At the r2SCAN meta-GGA level, Sc$_{2}$Ge$_{2}$Sb$_{2}$Te$_{3}$Se$_{5}$ [Pm, no. 6] (remark: doubtful: it includes the strain energy of another functional's geometry) shows an energy of mixing ΔE$_{mix}$ (reference states: ScGeSbTe$_{4}$ and ScGeSbSe$_{4}$, both in space group R3m) of -4.183 meV/atom.